Computed values

- ordered AlAs<sub>0.6</sub>Sb<sub>0.4</sub> [R3m, rhombohedral], Ge<sub>As</sub> defect (site 1 of 3), site fraction 1/21: hybrid DFT (HSE06) calculated largest spacing between adjacent energy levels near the Fermi level 1.310 eV, calculated gap between the highest occupied and lowest unoccupied levels 0.000 eV
- LiNbO3-type magnesium titanium trioxide, Te<sub>Ti</sub> defect, site fraction 1/8: hybrid DFT (HSE06) calculated largest spacing between adjacent energy levels near the Fermi level 3.187 eV, calculated gap between the highest occupied and lowest unoccupied levels 3.187 eV [lab value: undoped MgTiO3 (R-3): band gap = 3.7 eV (298 K)]